First-principles data

the intermediate in the aqueous cleavage of the Si-O bond of Si(OH)2-O in the ring Si(OH)2O(SiH2O)4 (a cluster model of SiO2) by F⁻ (3 further explicit waters, etchant at 1 mol/L, associative path; at this point: adduct) was studied in B3LYP-D4/C-PCM, where its Si(central)–O(leaving) bond length equals 1.745 angstrom, its new Si–F bond length equals 1.769 angstrom and its ∠(new ligand–central atom–leaving group) equals 179 degrees.

Pt/Pt(111) (1.29 nm² cell) was studied in optB88-vdW//rev-vdW-DF2 (remark: not checked against measurements; lies above a mixture of thinner and denser layers in rev-vdW-DF2), where its mean energy of formation per adsorbate from Pt(s) at 2.3 per nm² equals 0.78 eV, its mean energy of formation per adsorbate from Pt(s) at 4.7 per nm² equals 0.60 eV, its mean energy of formation per adsorbate from Pt(s) at 7.0 per nm² equals 0.44 eV, its mean energy of formation per adsorbate from Pt(s) at 9.3 per nm² equals 0.30 eV and its mean energy of formation per adsorbate from Pt(s) at 11.7 per nm² equals 0.19 eV.

the overall reaction Ta(CH₃O)₅(g) + (2/3) Si₃H₈(g) = TaSi₂(s) + 5 CO(g) + (61/6) H₂(g) was studied in CCSD(T) with measured sublimation enthalpies and rev-vdW-DF2's formation energy of the solid, where its ΔH_rxn(298 K) equals 6.60 eV.

Within r2SCAN+rVV10, RP-structured Ca₂HfO₄ ((001) film at +2% biaxial strain, space group Pbca) (remark: not checked against measurements) is found to have an average distance from Ca to its bonded neighbors of 2.370 angstrom, a smallest nearest-neighbor distance around Ca of 2.234 angstrom, an effective coordination number (ECoN) of Ca of 5.2, a max. Ca displacement from ideal site of 0.34 angstrom, an average distance from Hf to its bonded neighbors of 2.100 angstrom and a smallest nearest-neighbor distance around Hf of 2.061 angstrom.

Within r2SCAN+rVV10, Si(111), with one Cl on each top Si atom, after adsorbing 6.9 Cl per nm² (1.15 nm² cell) (remark: a rebuilt layer, which a real surface needn't reach) is found to have a mean atoms-in-molecules (AIM) charge by Bader partitioning for added Cl with Si coordination number 1 of -0.76 e and a r(Cl-Si), average bond length for added Cl atoms bonded to 1 Si of 2.053 angstrom.

Within GGA-PBEsol, an Al-for-Si substitution in α-MoSi₂ (remark: not checked against measurements) is found to have a relaxation volume of 1.9 Å³, a dE_f/dε for biaxial strain in the (001) plane, tension positive of 12 meV/% and a strain coefficient of the formation energy for uniaxial stress along [100], tension positive of 4 meV/%.

Within r²SCAN, a Zn atom (bonded to 4 O; 3.48 Å from the defect) (the lower in shift of 2 such) at an O vacancy (charge 0; the missing O was bonded to 3 Ga; nearest metals Ga at 1.4 Å, Ga at 1.7 Å, Ga at 1.9 Å, Zn at 3.5 Å and Zn at 3.5 Å) in amorphous oxide with a metal composition of In:Ga:Zn = 1:3:2 (remark: not checked against measurements; a learned potential made the glass; with the core hole its sign may differ) is found to have a Zn 1s binding energy shift without final-state effects, relative to the Zn average in the defect-free film of -0.25 eV and a ΔE_B(Zn 1s, initial state) with respect to the same site in the defect-free cell of -0.01 eV.

Within transition-state theory on ωB97M-V//r2SCAN+rVV10, tetrakis(dimethylamido)hafnium adsorbed on a full inhibitor layer of methanesulfonic acid (bound by MeSO3H + OH* → CH3SO3* + H2O; 3.4 per nm²), less one molecule per cell, on amorphous SiO₂ with 4.1 OH/nm² (1.45 nm² cell, gas at 10 Pa) (remark: not checked against measurements; one patch of a glass that a learned potential made; the slab has a lower form; with estimated vibrations) is found to have a common logarithm of the fraction of sites occupied by the intact molecule at equilibrium at 250 °C, disregarding reactions of -11.0.

a parallel bilayer of CdI2-type ZnCl2 on H-MoTe2 in AbA CaB stacking (sites lettered from the bottom, anions in capitals, strained to a common lattice) was studied in optB86b-vdW (remark: not checked against measurements), where its electrostatic potential jump from the vacuum below to the vacuum above equals 147.9 mV, its frequency of the shearing vibration between rigid layers equals 12.4 1/cm and its interlayer breathing frequency ω_LB in the rigid-layer model equals 29.4 1/cm.

Within r2SCAN+rVV10, the reaction Zr(NMe2)4 → Zr(NMe2)3* + NMe2* (Zr(NMe2)4 = tetrakis(dimethylamido)zirconium) at a full inhibitor layer of acetic acid (bound by AcOH → C2H3O2* + ½ H2; 6.7 per nm²) on bare Cu(111) slab (1.48 nm² cell) (remark: not checked against measurements; a surface atom is drawn up, over an unknown barrier; the inhibitors move aside, over an unknown barrier) is found to have a reaction energy from the separated reactants to the adsorbed products of 0.40 eV.

Within LAK + Boltzmann transport with a constant mean free path, LaPdIn₂ (Cmcm) (r2SCAN structure, axes a < c < b) (remark: the same calculation in r2SCAN missed its lab check) is found to have a Hall carrier concentration n_H at 295 K (from the magnitude of the mean R_H) of 3.51 ×10²² cm⁻³ and a Hall mobility μ_H at 295 K per nanometer of mean free path of 0.998 cm² V⁻¹ s⁻¹.

The removal of one surface atom as GeCl(g) on Si0.5Ge0.5(100)-(2×1), with one H on each dimer atom, after replacing 4.9 H per nm² by Cl (1.23 nm² cell) was studied in r2SCAN+rVV10 (remark: not checked against measurements; an upper bound; one random arrangement of the alloy), where its lowest removal energy found among the sites, with any ligands supplied by the surface equals 5.13 eV.

Within harmonic transition-state theory on optB88-vdW//rev-vdW-DF2, RhCl(CO)* dissociation to Rh(CO)* + Cl* on the RhAl(110) surface exposing both Al and Rh (remark: the same calculation in rev-vdW-DF2 missed its lab check on barriers) is found to have a log₁₀ of the forward rate constant k_f (s⁻¹) at 200 °C of 6.7, a log₁₀ of the forward rate constant k_f (s⁻¹) at 300 °C of 7.8, a log₁₀ of the forward rate constant k_f (s⁻¹) at 400 °C of 8.5 and a 300 °C reverse rate constant per site at unit coverages, log10(k/s⁻¹) of 9.9.

Within HSE06-D3(BJ)//r2SCAN+rVV10, the ligand transfer F* + Si(CH3)4 → CH3* + SiF(CH3)3, which hands CH3 to the added Al atom (originally bonded to 5 F) on α-AlF₃(011̄2) with a single AlF₃ ad-unit (1.92 nm² cell) (remark: r2SCAN+rVV10 missed its lab check on barriers; a higher saddle may lie on the way; the barrier may be largely the molecule's release from another site) is found to have an activation energy from the adsorbed state of 1.55 eV, a TS energy relative to separated reactants of 0.67 eV and an activation energy of the reverse reaction, measured from the adsorbed products of 1.69 eV.

a free-standing (010) slab of nonpolar orthorhombic (Pbcn) Hf₀.₅Zr₀.₅O₂ with 8 cation layers (indexed on a 4.9 × 5.7 × 5.2 Å cell, Hf and Zr in alternate planes, bare) was studied in r2SCAN+rVV10 (remark: not checked against measurements), where its surface energy σ (mean of both faces) equals 1.63 J/m2, its energy above the bulk monoclinic (P21/c) polymorph equals 459.4 meV per cation, its ΔE_bulk of the parent phase relative to the m-phase (P21/c) equals 131.9 meV per cation and its abs. face-to-face vacuum-level offset equals 0.48 eV.

TiCl adsorbed on the silicon-terminated (021) face of the C49 polymorph of TiSi₂ (a axis shortest, b axis longest) was studied in optB88-vdW//rev-vdW-DF2 (remark: the same calculation in rev-vdW-DF2 missed its lab check), where its formation energy referenced to solid Ti and gas-phase HCl and H₂ equals -2.69 eV.

The reaction Ru(tmm)(CO)3 → Ru(tmm)(CO)2* + CO (Ru(tmm)(CO)3 = tricarbonyl(trimethylenemethane)ruthenium) at a full inhibitor layer of hexafluoroacetylacetone (enol) (bound by Hhfac + NH2* → C5HO2F6* + NH3; 1.7 per nm²), less one molecule per cell, on amorphous Si3N4 with 4.3 NH2 and 4.3 NH per nm² (1.16 nm² cell) was studied in ωB97M-V//r2SCAN+rVV10 (remark: not checked against measurements; an unconfirmed saddle; its edge-sharing tetrahedra may be unusually reactive; one patch of a glass that a learned potential made; the slab has a lower form), where its TS energy relative to separated reactants equals 0.99 eV, its activation barrier from the adsorbed state equals 1.82 eV and its ΔE‡ shift of the TS level by the inhibitor (inhibited − uninhibited, best site on each) equals 0.14 eV.

Within r²SCAN, silver diffusion along the Σ5 (310)[001] symmetric tilt grain boundary in fcc gold (remark: this method missed its lab check) is found to have an E_m(Ag_Au–V_Au) along [001] of 0.57 eV.

Within PBEsol + Landauer transport, C at the asymmetric 33.6° grain boundary (-2 -13 5)/(-3 -3 2) (Σ33) in bcc Mo (lowest arrangement found, 5.73 solute atoms per nm²) (remark: the same calculation in r2SCAN missed its lab check on pure metals' clean boundaries; a lower structure may exist) is found to have a ΔRA relative to the clean boundary of 0.189 fΩ m², a RA product of 1.00 fΩ m², an average electron reflection coefficient, incident from the (2̄ 1̄3 5) grain of 56.1 %, an average electron reflection coefficient, incident from the (3̄ 3̄ 2) grain of 55.3 % and a ballistic Landauer conductance per unit area of 0.5558 ×10¹⁵ S/m².

Within CCSD(T)//ωB97X-D3(BJ), the gas-phase dissociative electron attachment e⁻ + BCl3(OH2) → BCl2(OH2)⁻ (as loosely held pieces) + Cl (remark: not checked against measurements) is found to have a thermochemical reaction threshold ΔE(0 K) of 3.27 eV.

An ordered monolayer of the phosphonic acid C11H23O3P (R-PO(OH)2 → RPO3H* + H*, R = undec-10-enyl, H* on a surface anion) on bare α-Al2O3(0001) was studied in BEEF-vdW on rev-vdW-DF2 geometries (remark: this kind of calculation missed its lab check; at one density or more, protons moved, so the layer isn't quite the equation's product; at one density or more, includes a rearrangement of the surface), where its grafting density σ with minimum energy per molecule (σ = 2.56, 3.41 or 5.11) equals 2.56 molecules/nm².

the uncharged aqueous species [Ti(C₁₀H₁₂N₂O₈)(H₂O)] (distorted pentagonal bipyramidal, singlet, ligand bound by 2 amine N and 4 carboxyl O; ligand, in any protonation state: ethylenediaminetetraacetate) was studied in ωB97M-V/SMD//B3LYP-D4 with no outer waters, where its net atomic charge of titanium from intrinsic atomic orbitals equals 1.48 e, its intrinsic atomic orbital charge on the ethylenediaminetetraacetate ligand equals -1.71 e, its sum of IAO atomic charges over the coordinated water molecule equals 0.23 e and its IAO charge on the most positive H equals 0.444 e.

Within HSE06 on r2SCAN geometries, an O atom (bonded to 3 In; 2.36 Å from the defect) at interstitial H (charge -1; as a hydroxyl; nearest metals Zn at 2.4 Å, In at 2.6 Å, In at 2.8 Å, In at 2.9 Å and In at 3.1 Å) in amorphous oxide with a metal composition of In:Ga:Zn = 5:1:6 (remark: such values missed their lab check; a learned potential made the glass; metals trap two of the electrons, and in HSE06 such forms are almost never as stable as charge +1; includes a lasting rearrangement of the glass) is found to have an electric quadrupole coupling constant C_Q of the O-17 nucleus of 3.03 MHz.

Within PBEsol on r2SCAN+rVV10 geometries, Lu-substituted rutile TiO₂ (12-f.u. supercell, 2 Lu_Ti, 1 oxygen vacancy) (lowest arrangement found, stress-free, space group Pm, the ideal rutile cell's axes a ≤ b) (remark: not checked against measurements; the rutile cell can't hold a distortion that may lower it) is found to have a mean Born dynamical charge of lutetium in the a direction of 4.09 e, a mean Born charge of lutetium in the b direction of 4.09 e, a site-averaged BEC of Lu along c of 4.93 e, a mean Born dynamical charge of titanium in the a direction of 5.47 e, a mean Born charge of titanium in the b direction of 5.47 e and a site-averaged BEC of Ti along c of 6.28 e.

Within harmonic transition-state theory on optB88-vdW//rev-vdW-DF2, the bond scission of adsorbed CH₃NHC that gives CH₂NHC* and H* on iridium (111) (remark: the same calculation in rev-vdW-DF2 missed its lab check on barriers) is found to have a log₁₀ of the forward rate constant k_f (s⁻¹) at 200 °C of 1.9, a log₁₀ of the forward rate constant k_f (s⁻¹) at 300 °C of 3.5, a log₁₀ of the forward rate constant k_f (s⁻¹) at 400 °C of 4.6 and a 300 °C reverse rate constant per site at unit coverages, log10(k/s⁻¹) of 8.6.

One Xe atom in methylated silica glass (SiCOH) with three Si atoms per methyl group (simulation cell Si₃₀C₁₀O₅₅H₃₀) (at one cell's bottleneck, centred 2.05 Å from the nearest atom of the undisturbed glass, closest contact Xe to H 2.82 Å) was studied in r2SCAN+rVV10 (remark: the glass is a bond-switching model), where its site-to-site jump distance across the barrier equals 4.8 angstrom, its Δr_max of the glass atoms (initial to final state of the jump) equals 3.1 angstrom, its migration energy E_m for that individual jump from its shallower side, computed with coarser settings equals 0.18 eV and its activation energy for that single hop out of the deeper well (coarser computational settings) equals 1.01 eV.

a near-interface O vacancy in SiO₂/4H-SiC(112̄0) (4.0 Å into the amorphous SiO2 from interface 2, at a site bonded to 2 Si) was studied in HSE (remark: one site in one model; not converged with the cell's size; this method missed its lab check), where its ε(+2/0) − E_VBM, 4H-SiC equals 0.75 eV, its E_C − E(+2/0) for 4H-SiC equals 2.39 eV, its (+2/0) charge transition level above the a-SiO₂ VBM equals 2.94 eV and its E_C − E_t (+2/0, a-SiO₂) equals 4.53 eV.

Within PBE0-D3(BJ) on r2SCAN+rVV10 geometries, the reaction Si-C + HF → Si-F + H-C of one molecule with one Si-C bond in amorphous Si₂₈B₂₄N₅₄C₈H₁₀ cell representing SiBCN with 8 at.% H (at one 1.9 Å bond picked for a low transition state, with the attacked Si bonded to 3 N and 1 C, and the leaving C to 2 B and 2 Si at angles of 91°, 109° and 118° to the bond) (remark: the glass is a bond-switching model; this glass's gap and easiest reactions may be those of defects; the molecule splits at another bond first; the attacked bond doesn't fully break) is found to have a calculated E_g(Γ) of the product cell of 4.32 eV.

Within ωB97M-V//ωB97X-D3(BJ), gaseous CrF5⁺ (in loosely held pieces, cation of: chromium pentafluoride) (remark: a ground state's spin is unsure; spin-contaminated) is found to have a ground-state multiplicity of 1.

An O atom (bonded to 1 In and 2 Zn; 3.52 Å from the defect) at an O vacancy (charge 0; the missing O was bonded to 2 In and 2 Zn; nearest metals In at 2.0 Å, Zn at 2.0 Å, Zn at 2.1 Å, In at 2.4 Å and Zn at 3.4 Å) in amorphous In-Zn-O with In:Zn = 1:2 was studied in r²SCAN (remark: such values missed their lab check; a learned potential made the glass; it may ionize in a larger cell), where its electric quadrupole coupling constant C_Q of the O-17 nucleus equals 4.81 MHz and its η_Q equals 0.42.

a freestanding (111)-oriented monoclinic HfO₂ (P21/c) thin film with a thickness of 5 cation layers (at +3% biaxial strain, bare) was studied in r2SCAN+rVV10 (remark: this method missed its lab check), where its percent change in the distance between cation planes 1 and 2 with respect to the bulk (counting inward from each surface and averaging the two) equals -0.4 % and its percent change in the distance between cation planes 2 and 3 with respect to the bulk (counting inward from each surface and averaging the two) equals 0.1 %.

Within ωB97X-D3(BJ), gaseous Rh(CO)2(NO) (name: dicarbonyl(nitrosyl)rhodium) is found to have a min. Rh-C distance (centre to ligand) of 1.942 angstrom, a longest Rh–C distance from the central atom to a ligand of 1.954 angstrom, a distance between the rhodium and nitrogen atoms of 1.766 angstrom, a θ_C-Rh-C of 101 degrees, a smallest ∠(C–Rh–N) of 127 degrees and a ∠(C–Rh–N)_max of 132 degrees.